Simulation summary

| compound | space group | case | functional | remark | result |
|---|---|---|---|---|---|
| Ga6Rh4Sr | P-6m2 | neutral interstitial rhodium, relative to the pure elements, supercell of 33 atoms | MACE-MPA-0 (machine-learned potential) | - | E_f 1.08 eV |
| (001) InBa4O surface | I4_1/a | 13.5-Å-thick slab | vdW-DF | - | E_vac − E_F 0.41 eV |
| SnSrS3 | Cmcm | antimony at the sulfur position (5-fold site), 1/18 substitution | HSE06 | - | calculated maximum bandgap in the neighbourhood of the Fermi energy 0.668 eV; calculated HOMO-LUMO energy gap ΔE_HL 0.668 eV; total spin magnetic moment of the cell 1 Bohr magnetons; maximum site-projected spin moment 0.424 Bohr magnetons |
| (010) Ca2N2I surface | C2/c | 4.1-Å-thick slab | LDA | - | electronic DOS in a window of about ±0.2 eV centered on the Fermi energy 0.436 states/eV per atom |
| HgPd5Se | P4/mmm | tellurium at the selenium position, 1/4 substitution | optPBE-vdW | - | electronic DOS in a window of about ±0.4 eV centered on the Fermi energy 0.381 states/eV per atom |
| hcp Fe | P6_3/mmc | substitutional zirconium, 1/36 substitution | GGA-PBEsol | doubtful | electronic DOS in a window of about ±0.4 eV centered on the Fermi energy 1.280 states/eV per atom; spin polarization P close to the Fermi level -1.34 %; maximum site-projected spin moment 1.078 Bohr magnetons |
| antiferrodistortive TiSrO3 | - | silver at the titanium position, 1/8 substitution | HSE06 | - | ΔE_sub 12.94 eV |
| (10-10) NiPdF6 surface | R-3 | 4.3-Å-thick slab | HSE06 | doubtful: the run may have ended in a false, metastable or unconverged electronic or spin state | calculated band-gap energy 0.00 eV |
| InTi5 | P-62m | neutral antisite indium on the titanium sublattice (next to 2 In and 10 Ti), supercell of 36 atoms | LDA | - | electronic DOS in a window of about ±0.4 eV centered on the Fermi energy 1.208 states/eV per atom |
| alpha-VSr2O4 | I4/mmm | gallium at the vanadium position, 1/5 substitution | GGA-PBEsol | - | ΔE_sub 1.94 eV |
| ordered Mg0.5Zn0.5S0.75Te0.25 | Cm | - | PET-MAD-S 1.6 (machine-learned potential) | without LO-TO splitting | highest Γ-point phonon frequency 366 cm^-1 |
| Sn3In5Cu4 | I-42m | - | MACE-MPA-0 (machine-learned potential) | - | isotropic shear modulus μ (Hill approximation) 17.60 GPa; E_VRH 47.85 GPa; elastic stiffness constant C11 85.36 GPa; elastic stiffness constant C12 42.01 GPa; elastic stiffness constant C13 42.20 GPa; elastic stiffness constant C33 85.04 GPa |
| (110) InCuAg4 surface | P4/mmm | 4.2-Å-thick slab | HSE06 | - | E_vac − E_F 4.28 eV |
| CaAuBi | F-43m | (110) surface, 14.5 Å film | r2SCAN+SOC | - | E_vac − E_F 3.46 eV |
| RbSnCl3 | P21/m | (100) surface, 11.0 Å film | r2SCAN+D3(BJ)-ATM | - | surface energy γ 0.19 J m-2 |
| GaAlSe3 | R3c | (11-20) surface, 9.7 Å film | GW (G0W0 from r2SCAN) | doubtful: the cells may differ in a second way, such as a distortion that only some of them made, so their differences needn't come from the stated change | calculated minimum direct band gap 3.072 eV |
| BiScS3 | P2_1/m | antimony at the sulfur position (next to 3 Bi), 1/24 substitution | AM05 | doubtful: it includes the strain energy of another functional's geometry | ΔE_sub 1.72 eV |
| Li2Ba2ThS5 | C2/m | (010) surface, 8.4 Å film | HSE06 | - | mean distance to the closest neighbouring atom 2.539 Å; extent of the slab's atomic coordinates along the surface normal 7.192 Å; shortest interatomic contact 2.239 Å |
| ordered Sr0.5Ca0.5AgO2 | P-1 | - | HSE06 | - | electron effective mass 0.47 m_0 |
| AlCuNi | I4mm | neutral vacant copper site, relative to the pure elements, supercell of 27 atoms | PET-MAD-S 1.6 (machine-learned potential) | - | E_f 1.07 eV |
| NbWMo2 | Immm | (010) surface, 9.0 Å film | PBEsol+DMFT | - | max. long-lived d moment (PM state) 0.112 Bohr magnetons; largest instantaneous d-shell magnetic moment 1.797 Bohr magnetons; m*/m_band 1.089 |
| (11-20) BiInSc4N2 surface | P-6m2 | 8.2-Å-thick slab | r²SCAN | - | surface energy γ 1.24 J m-2 |
| MgHN | Ama2 | C substituting for N, 1 in 16 | r²SCAN | - | total spin magnetic moment of the cell 1 Bohr magnetons; maximum site-projected spin moment 0.176 Bohr magnetons |
| (110) Ni2PdPtFe6 surface | P4mm | 7.5-Å-thick slab | r²SCAN | - | E_vac − E_F 4.61 eV |